Calculated properties

With SG4, we obtain for α-iron disilicide (-1.6% biaxial strain in the (001) plane) (remark: without LO-TO splitting) a highest optical phonon frequency at Γ of 554 cm⁻¹.
With DFT-HSE06, we obtain for KRbCdSnCl6 (R3) a calculated minimum vertical band gap of 3.659 eV.
With DFT-PBEsol, we obtain for ordered Mg₀.₂₅Cd₀.₂₅Zn₀.₅S (Amm2, #38) a B0 of 68 GPa.
With SevenNet-0+D3(BJ) (machine-learned potential), we obtain for SbTe2 (C2/m) an E_form of -0.07 eV atom⁻¹.